Relaxed structures from a DFT study of an O vacancy near the interface of SiO2 on the polar faces of Al0.25Ga0.75N

They can include metastable forms and reference structures, such as a clean host or a free molecule. Learned potentials proposed many of the starting structures, and made any amorphous part.

A periodic cell (Al20Ga59H6N75O72Si33, charge +2), relaxed in HSE06:
265
Lattice="11.4786 0 0 -0.4415 11.4701 0 0.8757 -0.6175 24.9292" pbc="T T T"
N 2.327 8.818 0.369
N 8.567 7.081 0.464
N 5.569 7.952 0.617
N 4.616 11.065 0.572
N 9.455 4.125 0.723
N 6.284 4.902 0.695
N 3.323 5.752 0.656
N 0.191 6.436 0.7
N 1.902 0.429 0.843
N 7.247 1.896 0.849
N 1.069 3.394 0.841
N 10.785 9.559 0.827
N 10.382 1.111 0.895
N 4.169 2.698 0.947
N 7.818 10.307 0.854
Ga 4.14 9.281 1.159
Ga 3.755 0.844 1.343
Ga 8.085 5.368 1.343
Al 5.094 6.217 1.327
Ga 1.91 7.073 1.28
Ga 10.339 7.708 1.256
Al 1.084 10.073 1.275
Ga 6.8 0.074 1.351
Ga 9.035 2.352 1.439
Ga 11.205 4.697 1.38
Ga 7.348 8.483 1.361
Al 9.517 10.844 1.447
Al 0.598 1.645 1.457
Ga 5.944 3.167 1.484
Ga 2.812 3.934 1.46
N 5.04 6.222 3.217
N 2.004 7.013 3.227
N 10.306 7.713 3.21
N 4.145 9.21 3.164
N 1.138 9.98 3.175
N 6.8 0.082 3.286
N 3.752 0.854 3.284
N 0.648 1.643 3.308
N 11.202 4.689 3.295
N 8.065 5.435 3.267
N 7.215 8.468 3.268
N 9.479 10.789 3.305
N 9.003 2.393 3.355
N 5.942 3.211 3.384
N 2.839 4.005 3.351
Ga 1.973 0.327 3.888
Al 6.339 4.973 3.935
Al 3.298 5.757 3.907
Ga 0.196 6.479 3.901
Ga 8.559 7.212 3.936
Al 5.459 7.987 3.86
Al 2.423 8.762 3.874
Ga 10.817 9.498 3.875
Ga 7.694 10.278 3.932
Ga 4.601 11.009 3.916
Ga 10.355 1.112 3.954
Ga 7.232 1.868 3.979
Ga 4.16 2.652 3.958
Ga 1.056 3.428 3.967
Ga 9.428 4.189 3.959
N 1.962 0.337 5.815
N 6.346 4.973 5.811
N 3.263 5.757 5.793
N 0.216 6.45 5.848
N 5.443 8.023 5.758
N 2.434 8.737 5.787
N 10.805 9.507 5.806
N 10.347 1.108 5.869
N 7.213 1.837 5.897
N 4.14 2.649 5.877
N 1.023 3.44 5.877
N 9.469 4.208 5.881
N 8.556 7.24 5.861
N 7.65 10.307 5.869
N 4.623 11.002 5.866
Al 1.959 6.983 6.427
Al 6.788 0.083 6.492
Ga 3.723 0.836 6.485
Ga 0.644 1.617 6.493
Ga 9.005 2.388 6.476
Ga 5.921 3.186 6.504
Ga 2.808 3.96 6.467
Al 11.212 4.693 6.473
Ga 8.102 5.457 6.537
Ga 5.037 6.249 6.514
Ga 10.336 7.743 6.483
Ga 7.2 8.505 6.508
Al 4.17 9.25 6.452
Ga 1.086 10.029 6.466
Ga 9.46 10.774 6.466
N 11.206 4.665 8.344
N 1.953 6.959 8.316
N 6.781 0.103 8.377
N 3.694 0.882 8.426
N 0.673 1.574 8.421
N 8.999 2.379 8.382
N 5.886 3.225 8.442
N 2.832 3.919 8.389
N 10.304 7.768 8.414
N 4.202 9.228 8.355
N 1.092 10.091 8.417
N 9.464 10.76 8.388
N 8.055 5.439 8.473
N 5.082 6.244 8.49
N 7.157 8.478 8.458
Al 4.136 2.673 8.947
Ga 2.406 8.757 8.923
Ga 10.332 1.095 8.987
Ga 7.227 1.904 9.033
Ga 9.438 4.161 9.034
Ga 3.297 5.685 9.04
Ga 0.145 6.459 8.956
Ga 7.681 10.279 9.012
Ga 4.581 11.038 9.033
Al 1.981 0.365 9.063
Ga 1.053 3.387 9.053
Al 6.338 4.949 9.149
Ga 8.537 7.236 9.116
Ga 10.804 9.535 9.096
Al 5.444 8.007 9.157
N 4.102 2.722 10.776
N 2.378 8.684 10.848
N 10.316 1.111 10.88
N 9.447 4.103 10.937
N 0.177 6.482 10.874
N 7.713 10.287 10.921
N 2.013 0.385 11.007
N 7.267 1.91 10.974
N 1.005 3.306 10.992
N 3.22 5.722 11.011
N 8.553 7.238 11.048
N 4.545 11.018 11.01
N 6.324 4.93 11.103
N 5.36 8.075 11.136
N 10.849 9.577 11.085
Al 1.895 6.952 11.192
Ga 6.809 0.105 11.521
Ga 3.824 1 11.517
Ga 11.21 4.669 11.543
Al 0.563 1.531 11.569
Al 9.037 2.364 11.555
Ga 5.833 3.076 11.581
Ga 2.766 3.89 11.648
Ga 1.2 10.046 11.59
Ga 9.45 10.827 11.561
Ga 8.171 5.404 11.672
Ga 7.235 8.536 11.685
Al 3.96 9.329 11.654
Ga 4.985 6.218 11.809
Ga 10.349 7.734 11.751
O 5.071 1.968 13.027
O 2.678 9.71 13.108
O 11.712 0.924 13.175
O 9.321 2.124 13.242
H 2.828 3.792 13.169
O 6.923 -0.089 13.288
O 11.357 5.151 13.276
H 10.55 7.847 13.27
O 8.67 5.248 13.393
O 7.529 8.906 13.451
O 4.957 6.094 13.636
O 9.074 11.031 13.716
Si 10.296 1.068 13.952
Si 7.49 10.397 14.034
Si 10.055 5.231 14.207
Si 5.182 2.251 14.643
O 3.225 7.691 14.707
Si 2.967 9.272 14.7
O 6.342 3.402 14.795
O 4.349 10.04 14.948
Si 4.112 6.353 14.982
O 3.696 2.676 15.119
O 10.133 3.99 15.233
O 2.984 5.2 15.214
O 10.051 6.536 15.205
O 10.615 1.441 15.487
O 5.593 1 15.565
O 6.904 10.458 15.552
O 1.128 3.22 15.67
Si 2.664 3.722 15.786
O 1.807 9.577 15.793
O 7.714 5.559 15.932
Si 5.362 10.903 15.858
Si 11.046 2.935 16.006
Si 7.087 4.044 16.093
Si 8.902 6.642 16.314
O 5.009 6.535 16.364
O 8.573 8.234 16.555
O 10.827 9.666 16.657
O 8.11 2.982 16.753
Si 0.884 9.4 17.126
O 5.903 4.23 17.188
O 2.962 3.759 17.353
Si 9.392 9.373 17.372
O 4.908 10.558 17.367
O 10.603 3.03 17.577
Si 5.545 5.722 17.695
O 8.514 10.706 17.674
O 9.416 6.171 17.783
O 0.992 7.927 17.845
Si 9.052 2.938 18.077
O 1.345 10.513 18.238
O 6.867 6.229 18.555
Si 3.05 4.59 18.704
O 4.328 5.588 18.747
Si 5.335 -0.456 18.908
O 8.862 1.568 18.894
O 1.736 5.52 18.893
Si 8.386 5.735 18.948
O 9.812 8.897 18.876
Si 8.408 0.037 18.988
O 4.403 0.867 19.095
O 8.562 4.128 19.087
O 6.836 -0.025 19.242
Si 1.327 7.053 19.181
Si 1.618 -0.433 19.769
O 3.227 3.406 19.781
O 4.427 9.734 19.825
O 2.601 7.762 19.877
O 2.041 1.106 20.019
Si 3.494 1.84 20.028
O 11.56 6.949 20.247
Si 9.874 9.828 20.204
O 11.135 10.821 20.242
O 8.893 6.409 20.344
O 8.593 10.783 20.304
Si 3.218 9.029 20.643
O 2.079 10.161 20.787
Si 10.166 7.136 21.024
O 4.301 1.962 21.434
O 9.907 8.697 21.353
O 5.794 -0.128 22.159
O 3.54 8.476 22.169
Si 5.202 1.296 22.554
O 10.219 6.505 22.577
O 5.428 4.803 23.098
O 2.759 5.033 23.177
O 5.807 8.518 23.21
O 6.3 2.286 23.27
O 11.603 4.245 23.332
O 7.494 6.162 23.312
O 1.372 7.467 23.314
O 10.162 1.946 23.398
O 1.494 0.904 23.518
O 8.988 4.365 23.488
Si 2.621 8.442 23.504
Ga 5.91 10.341 23.521
O 8.377 8.287 23.649
O 2.103 9.969 23.596
O 10.246 10.298 23.574
O 7.661 10.853 23.602
O 4.087 0.84 23.716
Ga 6.97 3.964 23.708
Ga 1.113 5.714 23.68
Si 9.114 6.099 23.661
Ga 11.23 0.543 23.852
Si 10.351 3.444 23.882
Si 4.119 4.993 23.89
Si 6.885 7.589 23.854
Si 2.726 0.036 24.025
Si 8.792 9.832 24.021
H 1.928 2.726 24.749
H 11.593 9.003 24.736
H 8.114 1.253 24.757
H 5.115 2.088 24.864

A periodic cell (Al20Ga59H6N75O72Si33, charge +1, net moment 1 μB), relaxed in HSE06:
265
Lattice="11.4786 0 0 -0.4415 11.4701 0 0.8757 -0.6175 24.9292" pbc="T T T"
N 2.341 8.822 0.432
N 8.566 7.074 0.465
N 5.58 7.962 0.641
N 4.62 11.067 0.589
N 9.454 4.12 0.735
N 6.278 4.901 0.717
N 3.345 5.774 0.703
N 0.212 6.422 0.728
N 1.895 0.411 0.848
N 1.075 3.388 0.845
N 10.786 9.546 0.831
N 10.388 1.109 0.903
N 7.247 1.898 0.867
N 4.161 2.694 0.946
N 7.821 10.313 0.873
Ga 10.352 7.687 1.238
Ga 4.146 9.277 1.17
Ga 3.747 0.848 1.331
Ga 8.077 5.362 1.343
Al 5.077 6.221 1.336
Ga 1.954 7.05 1.295
Al 1.09 10.057 1.275
Ga 6.798 0.077 1.358
Al 0.612 1.648 1.447
Ga 9.038 2.35 1.441
Ga 2.829 3.994 1.41
Ga 11.215 4.686 1.385
Ga 7.355 8.48 1.358
Al 9.526 10.839 1.447
Ga 5.931 3.167 1.488
N 5.051 6.226 3.242
N 10.308 7.709 3.21
N 4.151 9.211 3.185
N 1.137 9.978 3.188
N 6.802 0.082 3.298
N 3.751 0.852 3.285
N 0.651 1.642 3.307
N 2.842 4.005 3.342
N 11.203 4.684 3.308
N 8.068 5.432 3.275
N 2.004 7.014 3.261
N 7.222 8.47 3.276
N 9.484 10.787 3.311
N 9.005 2.389 3.363
N 5.941 3.209 3.394
Ga 1.974 0.324 3.879
Ga 10.361 1.112 3.947
Ga 4.151 2.657 3.943
Al 6.34 4.974 3.933
Al 3.302 5.753 3.902
Ga 0.201 6.478 3.895
Ga 8.564 7.21 3.93
Al 5.465 7.987 3.863
Al 2.425 8.76 3.878
Ga 10.821 9.492 3.869
Ga 7.698 10.277 3.927
Ga 4.599 11.009 3.912
Ga 7.232 1.868 3.976
Ga 1.071 3.428 3.952
Ga 9.432 4.188 3.955
N 1.962 0.337 5.816
N 6.35 4.971 5.817
N 3.266 5.755 5.8
N 5.447 8.025 5.768
N 2.436 8.739 5.799
N 10.806 9.505 5.809
N 10.349 1.107 5.87
N 7.215 1.837 5.901
N 4.141 2.648 5.875
N 1.026 3.439 5.875
N 9.47 4.206 5.884
N 0.216 6.448 5.854
N 8.557 7.238 5.863
N 7.653 10.307 5.873
N 4.624 11.004 5.871
Al 1.96 6.981 6.42
Al 4.172 9.251 6.449
Al 6.79 0.083 6.485
Ga 3.724 0.838 6.475
Ga 0.646 1.619 6.482
Ga 9.007 2.388 6.468
Ga 5.92 3.184 6.494
Ga 2.81 3.959 6.457
Al 11.215 4.691 6.463
Ga 8.105 5.456 6.53
Ga 5.038 6.249 6.506
Ga 10.338 7.741 6.476
Ga 7.204 8.505 6.502
Ga 1.086 10.03 6.458
Ga 9.463 10.774 6.457
N 11.207 4.663 8.341
N 1.954 6.959 8.318
N 6.782 0.103 8.376
N 3.694 0.882 8.424
N 0.673 1.574 8.418
N 8.999 2.379 8.38
N 5.886 3.225 8.44
N 2.832 3.918 8.386
N 10.304 7.768 8.413
N 4.203 9.229 8.356
N 1.091 10.092 8.416
N 9.464 10.761 8.386
N 8.056 5.439 8.473
N 5.084 6.245 8.49
N 7.159 8.478 8.459
Al 4.136 2.673 8.938
Ga 0.144 6.458 8.945
Ga 2.406 8.758 8.913
Ga 10.333 1.096 8.977
Ga 7.227 1.905 9.024
Ga 1.054 3.387 9.044
Ga 9.439 4.161 9.024
Ga 3.299 5.683 9.03
Ga 7.682 10.28 9.003
Ga 4.581 11.039 9.024
Al 1.979 0.366 9.053
Al 6.339 4.949 9.14
Ga 8.538 7.237 9.109
Al 5.445 8.006 9.149
Ga 10.804 9.535 9.086
N 4.101 2.722 10.77
N 2.379 8.685 10.843
N 10.315 1.112 10.875
N 9.447 4.104 10.931
N 0.176 6.483 10.867
N 7.713 10.289 10.917
N 2.009 0.385 11.002
N 7.266 1.911 10.969
N 1.004 3.306 10.987
N 3.221 5.721 11.006
N 8.553 7.239 11.044
N 4.544 11.02 11.007
N 6.323 4.93 11.099
N 5.36 8.077 11.133
N 10.849 9.577 11.08
Al 1.896 6.952 11.173
Ga 6.808 0.107 11.512
Ga 3.819 0.999 11.502
Al 9.035 2.365 11.547
Ga 11.21 4.67 11.534
Ga 9.45 10.828 11.546
Al 0.561 1.532 11.561
Ga 5.832 3.077 11.573
Ga 2.765 3.89 11.641
Al 3.959 9.33 11.645
Ga 1.199 10.046 11.582
Ga 8.171 5.404 11.662
Ga 10.35 7.735 11.742
Ga 7.234 8.538 11.68
Ga 4.984 6.219 11.8
O 5.067 1.98 13.025
O 2.665 9.717 13.101
O 11.709 0.93 13.17
O 9.317 2.127 13.236
H 2.824 3.79 13.163
O 6.924 -0.08 13.281
O 11.355 5.153 13.269
H 10.551 7.849 13.262
O 8.667 5.252 13.385
O 7.524 8.912 13.447
O 4.955 6.097 13.629
O 9.071 11.035 13.722
Si 10.292 1.071 13.947
Si 7.486 10.403 14.03
Si 10.052 5.237 14.198
Si 5.178 2.263 14.639
O 3.226 7.7 14.692
Si 2.96 9.28 14.691
O 6.338 3.415 14.788
O 4.34 10.055 14.931
Si 4.107 6.36 14.972
O 3.696 2.69 15.127
O 10.131 3.997 15.225
O 2.977 5.211 15.204
O 10.048 6.543 15.194
O 10.613 1.449 15.481
O 6.893 10.463 15.545
O 5.592 1.011 15.558
O 1.125 3.228 15.664
Si 2.659 3.736 15.787
O 1.807 9.576 15.793
Si 5.353 10.913 15.849
O 7.709 5.574 15.917
Si 11.043 2.943 16
Si 7.081 4.06 16.085
Si 8.898 6.654 16.304
O 5.003 6.547 16.353
O 8.574 8.246 16.541
O 10.831 9.67 16.647
O 8.106 2.998 16.742
Si 0.885 9.397 17.129
O 5.896 4.244 17.178
O 2.944 3.787 17.355
Si 9.395 9.384 17.362
O 4.889 10.566 17.353
O 10.597 3.042 17.569
Si 5.537 5.736 17.687
O 8.52 10.722 17.653
O 9.41 6.178 17.769
O 0.984 7.921 17.841
Si 9.045 2.952 18.069
O 1.347 10.507 18.239
O 6.863 6.246 18.534
Si 3.049 4.603 18.716
O 4.323 5.607 18.739
Si 5.325 -0.447 18.898
O 8.855 1.58 18.877
O 1.736 5.531 18.92
Si 8.38 5.751 18.94
O 9.807 8.91 18.864
Si 8.406 0.046 18.971
O 4.401 0.879 19.084
O 8.554 4.142 19.073
O 6.834 -0.021 19.209
Si 1.312 7.065 19.196
Si 1.619 -0.421 19.767
O 3.251 3.412 19.777
O 4.417 9.741 19.804
O 2.575 7.797 19.882
O 2.029 1.126 19.983
Si 3.492 1.843 20.034
O 11.534 6.959 20.241
Si 9.871 9.836 20.198
O 11.134 10.826 20.23
O 8.876 6.432 20.326
O 8.591 10.796 20.285
Si 3.217 9.052 20.654
O 2.09 10.2 20.795
Si 10.146 7.142 21.037
O 9.895 8.709 21.345
O 4.277 1.924 21.445
O 5.811 -0.138 22.139
O 3.572 8.503 22.154
Si 5.189 1.268 22.566
O 10.173 6.513 22.57
O 5.403 4.773 23.105
O 5.803 8.543 23.235
O 6.291 2.234 23.293
O 11.535 4.278 23.32
O 7.486 6.177 23.323
O 1.485 7.341 23.299
O 10.164 1.937 23.411
O 2.754 4.641 23.356
O 1.499 0.814 23.486
O 8.953 4.347 23.508
Si 2.709 8.344 23.531
Ga 5.913 10.358 23.534
O 2.119 9.868 23.644
O 10.237 10.293 23.583
O 7.662 10.883 23.63
O 4.092 0.751 23.717
Ga 6.878 3.949 23.733
Ga 1.239 5.586 23.709
Si 9.098 6.067 23.665
O 8.354 8.313 23.663
Si 4.112 5.318 23.837
Ga 11.235 0.536 23.86
Si 10.328 3.441 23.891
Si 6.869 7.593 23.87
Si 2.724 -0.046 24.022
Si 8.781 9.842 24.039
H 11.604 9 24.74
H 8.108 1.254 24.774
H 1.971 2.778 24.751
H 5.117 2.099 24.863

A periodic cell (Al20Ga59H6N75O72Si33, charge +1, net moment 1 μB), relaxed in HSE06:
265
Lattice="11.4786 0 0 -0.4415 11.4701 0 0.8757 -0.6175 24.9292" pbc="T T T"
N 2.293 8.832 0.398
N 8.533 7.205 0.497
N 4.621 11.052 0.59
N 9.427 4.17 0.683
N 6.262 4.911 0.724
N 3.329 5.76 0.701
N 0.176 6.458 0.713
N 5.446 7.921 0.727
N 7.238 1.909 0.85
N 1.056 3.412 0.845
N 10.773 9.59 0.85
N 7.8 10.335 0.842
N 1.897 0.43 0.871
N 10.385 1.145 0.924
N 4.164 2.711 0.954
Ga 4.088 9.303 1.222
Ga 6.8 0.091 1.349
Ga 3.759 0.86 1.329
Ga 11.172 4.712 1.348
Ga 8.06 5.422 1.256
Ga 1.911 7.059 1.285
Ga 10.324 7.739 1.261
Ga 7.269 8.53 1.336
Al 1.065 10.084 1.299
Ga 9.027 2.404 1.408
Ga 2.807 3.971 1.425
Al 5.057 6.169 1.416
Al 9.501 10.874 1.446
Al 0.601 1.668 1.468
Ga 5.94 3.184 1.494
N 8.051 5.462 3.235
N 1.99 7.024 3.249
N 10.292 7.734 3.222
N 4.117 9.23 3.21
N 1.122 9.993 3.199
N 6.786 0.098 3.292
N 3.744 0.867 3.285
N 0.641 1.657 3.322
N 8.988 2.416 3.343
N 2.825 4.016 3.344
N 11.186 4.703 3.284
N 5.024 6.221 3.288
N 7.177 8.495 3.264
N 9.458 10.807 3.311
N 5.931 3.22 3.401
Ga 1.966 0.342 3.886
Ga 10.338 1.136 3.937
Ga 4.144 2.669 3.948
Ga 9.408 4.218 3.93
Al 6.343 4.981 3.936
Al 3.276 5.759 3.922
Ga 0.178 6.491 3.89
Ga 8.532 7.23 3.909
Al 5.439 7.999 3.875
Al 2.398 8.769 3.894
Ga 10.797 9.516 3.875
Ga 7.675 10.291 3.927
Ga 4.589 11.029 3.923
Ga 7.226 1.882 3.971
Ga 1.045 3.449 3.951
N 1.952 0.348 5.821
N 6.341 4.98 5.819
N 3.246 5.764 5.812
N 0.2 6.46 5.85
N 8.538 7.254 5.85
N 5.428 8.034 5.776
N 2.417 8.746 5.809
N 10.79 9.522 5.813
N 10.333 1.122 5.863
N 7.204 1.846 5.898
N 4.128 2.66 5.878
N 1.011 3.453 5.873
N 9.455 4.223 5.869
N 7.636 10.318 5.872
N 4.611 11.015 5.878
Al 1.941 6.99 6.431
Al 6.778 0.094 6.488
Ga 3.712 0.85 6.482
Ga 0.63 1.63 6.478
Ga 8.994 2.405 6.462
Ga 5.91 3.194 6.495
Ga 2.794 3.966 6.463
Al 11.198 4.703 6.459
Ga 8.095 5.471 6.526
Ga 5.026 6.255 6.508
Ga 10.318 7.753 6.469
Ga 7.188 8.515 6.503
Al 4.156 9.261 6.456
Ga 1.07 10.042 6.463
Ga 9.445 10.79 6.455
N 11.195 4.671 8.337
N 1.941 6.966 8.325
N 6.771 0.111 8.378
N 3.685 0.89 8.428
N 0.662 1.581 8.414
N 8.989 2.388 8.374
N 5.877 3.231 8.441
N 2.822 3.923 8.39
N 10.29 7.775 8.408
N 4.191 9.236 8.362
N 1.079 10.1 8.42
N 9.451 10.77 8.384
N 8.047 5.447 8.47
N 5.073 6.25 8.492
N 7.147 8.485 8.46
Al 4.128 2.679 8.944
Ga 0.13 6.466 8.946
Ga 2.394 8.765 8.918
Ga 10.322 1.105 8.975
Ga 7.219 1.911 9.026
Ga 1.043 3.394 9.041
Ga 9.428 4.168 9.022
Ga 3.288 5.689 9.034
Ga 7.67 10.287 9.005
Ga 4.572 11.045 9.029
Al 1.97 0.375 9.053
Al 6.331 4.955 9.14
Ga 8.526 7.243 9.109
Ga 10.79 9.542 9.082
Al 5.434 8.011 9.153
N 4.096 2.726 10.776
N 2.369 8.69 10.847
N 10.309 1.116 10.873
N 9.442 4.105 10.928
N 0.166 6.486 10.867
N 7.704 10.291 10.918
N 2.005 0.39 11.002
N 7.262 1.913 10.971
N 0.999 3.309 10.982
N 3.212 5.725 11.011
N 8.545 7.24 11.045
N 4.539 11.021 11.01
N 6.321 4.931 11.098
N 5.352 8.076 11.139
N 10.837 9.58 11.076
Al 1.886 6.956 11.177
Ga 6.801 0.109 11.519
Ga 3.817 1.002 11.512
Al 9.031 2.368 11.549
Ga 11.204 4.671 11.528
Ga 9.441 10.831 11.546
Al 0.556 1.537 11.558
Ga 5.828 3.078 11.574
Ga 2.756 3.893 11.645
Ga 1.187 10.051 11.567
Ga 8.167 5.404 11.665
Ga 10.341 7.738 11.742
Ga 7.227 8.539 11.68
Al 3.952 9.332 11.655
Ga 4.979 6.215 11.804
O 5.069 1.957 13.022
O 2.7 9.705 13.11
O 11.711 0.932 13.166
O 9.318 2.125 13.237
H 2.813 3.788 13.167
O 6.928 -0.085 13.287
O 11.368 5.137 13.265
H 10.546 7.847 13.262
O 8.682 5.233 13.381
O 7.528 8.908 13.447
O 4.969 6.049 13.631
O 9.077 11.032 13.712
Si 10.296 1.069 13.945
Si 7.494 10.399 14.031
Si 10.067 5.217 14.196
Si 5.187 2.229 14.639
O 3.245 7.661 14.672
Si 2.992 9.243 14.691
O 6.355 3.373 14.788
Si 4.126 6.327 14.975
O 4.378 10 14.954
O 3.703 2.661 15.116
O 10.151 3.981 15.228
O 2.997 5.182 15.234
O 10.065 6.525 15.187
O 10.62 1.434 15.481
O 5.583 0.975 15.564
O 6.918 10.459 15.553
O 1.14 3.207 15.686
Si 2.678 3.701 15.802
O 1.84 9.528 15.795
O 7.728 5.543 15.908
Si 5.372 10.881 15.867
Si 11.055 2.924 16.009
Si 7.102 4.028 16.079
Si 8.917 6.626 16.299
O 5.027 6.527 16.351
O 8.597 8.219 16.539
O 10.872 9.625 16.649
O 8.124 2.967 16.743
Si 0.925 9.357 17.135
O 5.917 4.219 17.169
O 2.988 3.721 17.367
Si 9.43 9.35 17.358
O 4.92 10.527 17.373
O 10.608 3.013 17.576
Si 5.567 5.712 17.68
O 8.563 10.692 17.656
O 9.435 6.141 17.757
O 1.032 7.89 17.87
Si 9.055 2.921 18.077
O 1.404 10.482 18.223
O 6.891 6.225 18.524
Si 3.097 4.552 18.719
O 4.358 5.572 18.737
O 8.856 1.546 18.881
O 1.781 5.477 18.907
Si 8.407 5.727 18.935
O 9.846 8.869 18.855
Si 4.923 10.962 18.925
Si 8.445 0.001 18.982
O 4.462 0.832 19.115
O 8.568 4.117 19.074
O 6.876 -0.105 19.237
Si 1.356 7.005 19.209
Si 1.661 -0.448 19.75
O 3.317 3.374 19.793
O 4.438 9.682 19.832
O 2.614 7.723 19.924
O 2.09 1.09 19.992
Si 3.553 1.803 20.055
Si 9.93 9.805 20.181
O 11.167 10.828 20.178
O 8.906 6.432 20.306
O 11.579 6.86 20.251
O 8.642 10.75 20.289
Si 3.23 9.001 20.679
O 2.095 10.141 20.785
Si 10.19 7.097 21.031
O 10.026 8.681 21.32
O 4.325 1.885 21.473
O 5.78 -0.231 22.163
O 3.532 8.47 22.215
Si 5.234 1.206 22.59
O 10.148 6.473 22.573
O 5.482 4.585 23.108
O 2.888 5.26 23.224
O 5.9 8.496 23.206
O 6.347 2.134 23.323
O 11.586 4.276 23.321
O 1.304 7.494 23.341
O 10.238 1.944 23.375
O 8.854 4.139 23.376
O 7.477 6.239 23.415
O 1.556 0.943 23.538
Si 2.576 8.436 23.534
Ga 5.965 10.291 23.544
O 8.665 8.334 23.567
O 2.065 9.966 23.612
O 10.313 10.368 23.605
O 7.697 10.835 23.564
Ga 7.075 3.828 23.695
Ga 1.148 5.704 23.682
Si 9.023 6.769 23.69
O 4.132 0.758 23.761
Si 10.272 3.483 23.798
Ga 11.291 0.6 23.875
Si 4.3 5.268 23.887
Si 6.226 7.152 23.918
Si 8.859 9.859 24.003
Si 2.739 0.021 24.053
H 8.087 1.27 24.756
H 1.921 2.731 24.754
H 11.592 9.039 24.758
H 5.137 2.115 24.871
